Ru atom inserted into amorphous SiBCN containing 8% H, mean over cells' lowest sites | HSE06 on r2SCAN geometries (remark: not checked against measurements; the glass is a bond-switching model; the guest binds to a flaw of the glass in some cells) | E(-1/0) - E_VBM 2.61 eV
hydroxylated monoclinic HfO2(-111) surface (2.3 terminal OH/nm², 2.3 bridging OH/nm²), surface O atom (bonded to H and Hf, and to Zn of the adsorbate; accepting an H bond from O; level with the adsorbate-free surface's top heavy atom) beside intact adsorbed ZnEt2, coverage 0.76 per nm² | r2SCAN+rVV10 | r(O-H) 0.96 angstrom | r(O-Hf) 2.09 angstrom | distance from surface O to the bonded Zn atom of the adsorbate 2.14 angstrom | length of the hydrogen bond accepted from oxygen, measured between H and the acceptor 2.18 angstrom